crystal  symmetry  case  functional  result
Al$_{3}$Ta$_{4}$  P6/mmm  neutral interstitial nitrogen atom (N$_\text{i}$), 28-atom supercell  HSE  electronic density of states near the Fermi level (within about 0.4 eV) 0.519 states/eV per atom
I$_{6}$NbRb$_{2}$  Fm$\bar{3}$m  -  PET-OMAD-S (machine-learned potential)  formation energy from the elements -1.06 eV/atom